Calculated properties

Formula; Space group; Case; Functional; Remark; Result
(10-10)-oriented β-Si3N4 covered by NH2 and NH species at respective areal densities of 4.5 and 4.5 per nm²; -; "etch step (*N)2Si(OH)2 + H2O(g) + H2O(g) → (*N)Si(OH)3 + *NH + H2O(g) (H2O breaking the Si-N back bond, with a second H2O as the proton's relay; once the site has reacted with 1 H2O), 1.32 nm² supercell"; RPBE//r2SCAN+rVV10; r2SCAN+rVV10 missed its lab check on barriers; "activation barrier (from the adsorbed state) 2.75 eV; transition-state energy (relative to the separated reactants) 2.15 eV; reverse barrier (from the adsorbed products) 1.91 eV"
nitrogen substituting for oxygen near the interface of amorphous SiO2 on amorphous InGaZnO4; -; distance to interface 1 = 0.8 Å, in a-InGaZnO4, nearest neighbors 1 × Ga, 1 × In, 1 × Si; HSE06; one site in one model; "net spin moment (charge state +4) 1 μB; length of the N atom's shortest bond, to O (charge state +4) 1.261 Å; intrinsic atomic orbital (IAO) charge of the N atom (charge state +4) 0.14 e; largest Hirshfeld spin of one atom, on N (charge state +4) 0.53 μB"
gas-phase reaction of RhCl3 with CH4 giving the oxidative-addition product RhH(CH3)Cl3; -; -; transition-state theory with Eckart tunneling on CCSD(T)//ωB97X-D3(BJ); "the same calculation in ωB97M-V missed its lab check on rates; a ground state's spin is unsure; a large T1 diagnostic; a lower saddle may exist; needs a change of spin, so may be far slower; may be far slower at low pressure; a path in another spin may be far faster; its basis overbinds saddles with such heavy atoms, so the barrier is probably too low"; "log10 of the rate constant in cm³ molecule⁻¹ s⁻¹ (100 °C, triplet path, high-pressure limit) -26.3; log10 of the rate constant in cm³ molecule⁻¹ s⁻¹ (200 °C, triplet path, high-pressure limit) -23.3; log10 of the rate constant in cm³ molecule⁻¹ s⁻¹ (300 °C, triplet path, high-pressure limit) -21.3; log10 of the rate constant in cm³ molecule⁻¹ s⁻¹ (400 °C, triplet path, high-pressure limit) -19.8"
reaction Rh(EtCp)(cod)* + O* → Rh(cyclo[CH2CH2CHCHCH2CHCHCH])(EtCp)* + OH* on Rh(100); -; cod: 1,5-cyclooctadiene; harmonic transition-state theory on RPBE//rev-vdW-DF2; "a bond is so stretched that an adsorbate may be little more than its pieces; a lower path, on which other bonds change too, may exist"; log10 of the backward rate constant in s⁻¹ (300 °C, per site at unit coverages) -8.6
amorphous phase of InGaZnO4 (3 K/ps quench); -; Ga atom (bonded to 4 O at 1.81 to 1.88 Å) (the 3rd highest in coupling of 3 such), quenched structure 6, no defects; r²SCAN; "such values missed their lab check; a learned potential made the glass"; "quadrupole coupling C_Q of ⁷¹Ga -15.3 MHz; field-gradient asymmetry η 0.62"
MoCl5 on clean Si0.5Ge0.5(100), p(2×2) reconstruction with asymmetric (buckled) dimers; -; molecular adsorbate, areal density 0.82 nm⁻²; r2SCAN+rVV10; "the gap nearly closes, so it's sensitive to the cell and method; one random arrangement of the alloy; at best metastable, as a reacted form is lower in r2SCAN+rVV10"; "deformation energy of the surface 1.03 eV; deformation energy of the adsorbate 2.87 eV; interaction energy of the deformed adsorbate and surface -6.89 eV; nonlocal dispersion term of the adsorption energy -0.47 eV; zero-point energy change on adsorption 0.01 eV; highest harmonic wavenumber of the adsorbate 406 cm-1"
bare Mo(110); -; "N atom (bonded to 2 C and Hf, and to Mo of the surface; one of 3 alike) of intact adsorbed Hf(NEt2)4, coverage 0.65 per nm²"; PBEsol ΔSCF on r2SCAN+rVV10 geometries; not checked against measurements; core-level N 1s binding-energy shift (relative to N bonded to 2 C and Hf in gaseous Hf(NEt2)4, after adding the adsorbate-free surface's work function) 0.80 eV
the aqueous equilibrium [InI(H2O)5]²⁺ + I⁻ ⇌ [InI2(H2O)4]⁺ + H2O; -; -; PBE0-D3(BJ)/SMD//B3LYP-D4 with 12 explicit outer waters; "the same calculation in ωB97M-V/SMD missed its lab check; the method's mean absolute error on like measurements is 3.3 log units"; log10 of the binding constant at 25 °C 0.6
cubic yttrium(III) oxide; -; Mn substituting for Y, charge +1, spin 3/2, on the Y site with 6 O at a mean 2.28 Å, about S6 symmetry, nucleus: Mn with 6 O at 1.99 to 2.00 Å, part of the defect and with the most spin; DD-PBE0 on HSE06 geometries; "transition-metal guests' couplings missed their lab check; the orbital term is left out, and may be large"; "isotropic ⁵⁵Mn hyperfine coupling a -124 MHz; axial ⁵⁵Mn hyperfine coupling b (A∥ = a + 2b) 6.90 MHz"
wurtzite GaN; P63mc; Pd on Ga's site, charge +1, spin 1, about C3v symmetry, nucleus: Ga with 4 N at 1.94 to 1.99 Å, 5.14 Å from the atom with the most spin; PBEsol on HSE06 geometries; the isotropic part lacks core polarization; "isotropic ⁶⁹Ga hyperfine coupling a -2.79 MHz; axial ⁶⁹Ga hyperfine coupling b (A∥ = a + 2b) 0.03 MHz"
(100) silicon substrate, originally bare with buckled dimers in a p(2×2) pattern, that has taken up 6.8 × 10¹⁴ HCl/cm²; -; recoil ejection of Cl from the surface, outermost Cl atom with 1 Cl-Si bond to the surface, 4.811 eV recoil along the outward surface normal, 1.18 nm² cell, 0 K, single trajectory; r2SCAN molecular dynamics; -; "angle of its flight from the normal (as the Cl3Si comes clear) 40 degrees; kinetic energy of its lateral motion (as the Cl3Si comes clear) 0.08 eV; kinetic energy of its rotation and vibration (as the Cl3Si comes clear) 0.75 eV; kinetic energy of the slab (as the Cl3Si comes clear) 0.33 eV; largest displacement in the slab (as the Cl3Si comes clear) 0.47 Å"
germanium (Ge); -; As–vacancy pair (v_Ge–As_Ge), at the measured lattice, charge 0, spin 1/2, about Cs symmetry, nucleus: As with 3 Ge at 2.48 Å, part of the defect, 3.62 Å from the atom with the most spin; PBEsol on HSE06 geometries; "probably depends on the cell's size; sensitive to the k-mesh; rough, as it's sensitive to the k-mesh; the isotropic part lacks core polarization; in a test radical the isotropic part was over 25% off the all-electron value"; "isotropic ⁷⁵As hyperfine coupling a -0.84 MHz; axial ⁷⁵As hyperfine coupling b (A∥ = a + 2b) 0.46 MHz"
TiI on the Al-terminated (110) surface of Al3Ti precovered with 10.7 C/nm²; -; 1.4 nm² surface supercell; rev-vdW-DF2; "this method missed its lab check on clean surfaces; the surface itself rearranges; the layer has a lower arrangement that the search missed; may include a further rebuilding of the surface"; formation energy (against Ti(s), HI(g) and H2(g)) -3.80 eV
ZrO2/SiO2 on Si(001); -; "O atom (bonded to 2 Si at 1.59 to 1.67 Å with an angle of 139°; 3.5 Å from the defect's centre; 0.8 Å into the amorphous SiO2 from the Si/SiO2 interface at the channel's lower face) at a Si dangling bond (backed by three Si) (charge -1; 0.4 Å into the Si from the Si/SiO2 interface at the channel's lower face) in a stack"; r2SCAN ΔSCF on HSE06 geometries; "atoms' shifts narrowly missed their lab check; one small model of the interface"; core-level O 1s binding-energy shift (relative to the mean line inside the amorphous SiO2 on the channel's upper face without the defect) -1.20 eV
Zn2SnO4 (P4122) with 6.25% Si substitution for Zn (1.5×10²¹ cm⁻³); -; neutral dopant in a periodic supercell, site coordinated by 4 O, undoped r2SCAN lattice parameters, site symmetry 2, without SOC; LAK on r2SCAN geometries; "not checked against measurements; another form is close in energy, and other methods may prefer it"; number of free electrons per dopant 2
Si vacancy near the SiO2/Si0.75Ge0.25(110) interface (Si0.75Ge0.25 strained to Si); -; 8.7 Å into the Si0.75Ge0.25 from interface 1, site bonded to 4 Si; HSE06; "one site in one model; the defect moves or rebonds away from this site; its rebonding leaves an atom further out short of a bond"; "net spin moment (charge state -3) 1 μB; shortest distance across the vacancy, Si-Si (charge state -3) 2.36 Å; largest Hirshfeld spin of one atom, on Si (charge state -3) 0.19 μB"
hafnon (hafnium(IV) silicate); -; vacancy–F defect pair (v_O–F_O), charge -2, spin 1/2, about Cs symmetry, nucleus: Si with 2 O at 1.75 Å and 1 Hf at 2.51 Å, 2.51 Å from the atom with the most spin; r2SCAN on HSE06 geometries; -; net spin on the atom (in its Voronoi cell) 0.244 electrons
theta-aluminium oxide; C2/m, No. 12; H–Ga defect pair (H_i–Ga_Al), charge 0, spin 1/2, on the Al site with 4 O at a mean 1.77 Å, about C1 symmetry, nucleus: O with 1 H at 1.49 Å and 3 Al at 1.79 to 1.93 Å, 1.49 Å from the atom with the most spin; r2SCAN on HSE06 geometries; this charge is never the stable one; "quadrupole coupling eQVzz/h of ¹⁷O 0.63 MHz; net spin on the atom (in its Voronoi cell) 0.196 electrons"
amorphous In-Ga-O with In:Ga = 1:1; -; "O atom (of a hydroxyl; neighbours In at 2.16 Å (which has 5 O), In at 2.36 Å (6 O); H at 0.976 Å; 0.98 Å from the defect) at interstitial H (charge +1; as a hydroxyl; nearest metals In at 2.6 Å, In at 2.6 Å, In at 3.0 Å, In at 3.4 Å and In at 3.4 Å)"; LAK with a full core hole on r2SCAN geometries; "such values missed their lab check; a learned potential made the glass"; "shift of the onset of the O K-edge absorption (relative to the same atom without the defect) 2.26 eV; shift of the centroid of the O K-edge absorption (relative to the same atom without the defect) 0.62 eV"
oxygen vacancy near the HfO2/Si(001) interface; -; 2.7 Å into amorphous HfO2 from interface 1, the upper Si(001) face against HfO2; TASK; "one site in one model; one charge is only metastable; a nearby site is lower; a lower state of another sort isn't counted; a lower structure may be missing; the same calculation in HSE06 missed its lab check"; "transition level above valence band of Si (+2/+1) 1.59 eV; transition level above valence band of Si (+2/0) 1.44 eV"
pristine wurtzite ZnO(10-10); -; "C atom (in C4H10N; bonded to 3 H and C; one of 2 alike) of the adsorbed product of the step SiH2(NEt2)2 → SiH2(NEt2)* + NEt2*, adsorbate coverage of 0.75 per nm²"; PBEsol ΔSCF on r2SCAN+rVV10 geometries; "its lab check passed, but had no case like this; the product may have lower forms"; core-level C 1s binding energy (from the vacuum level of the adsorbate-free surface, calibrated to one measured line) 289.79 eV
(110) CuCl surface; -; reaction Cu* + Cl* + Hhfac(g) → Cu(hfac)* + HCl(g) at a top Cu atom (originally bonded to 3 Cl), surface unit cell of 1.60 nm²; ωB97M-V//r2SCAN+rVV10; "not checked against measurements; the whole slab distorted, so it may not be the real surface"; reaction energy of the ligand's uptake 0.78 eV
amorphous HfO2 on single-layer WS2; -; "O atom (bonded to 2 Hf at 1.92 to 1.98 Å with an angle of 116°; 2.4 Å from the defect's centre; 1.2 Å into the amorphous HfO2 from the interface) at an O vacancy (charge +1; spin moment 1 μB; 3.2 Å into the amorphous HfO2 from the interface) in a stack"; PBEsol ΔSCF on HSE06+D3(BJ) geometries; "atoms' shifts narrowly missed their lab check; one small model of the interface"; "initial-state part of the O 1s shift (relative to the mean line inside the amorphous HfO2 without the defect) -0.18 eV; final-state (screening) part of the O 1s shift (relative to the mean line inside the amorphous HfO2 without the defect) -0.26 eV"
CaF2; Fm-3m; interstitial Ar, with the pure elements as reservoirs; rev-vdW-DF2 with HSE06 band edges; "a lower state may be missing; not checked against measurements"; "formation energy with Fermi level in mid gap 3.31 eV; most stable charge with Fermi level in mid gap 0.00 e"